MoWO6 [Cmm2] (pressure: 3 GPa) was studied in DFT (PBE), where its lattice parameter a equals 10.74 Å, its b-axis length equals 10.76 Å, its lattice constant c equals 3.903 Å, its density equals 5.531 g/cc, its mean nearest-neighbour distance equals 1.783 Å and its shortest Mo–neighbor distance in the first coordination shell equals 1.736 Å.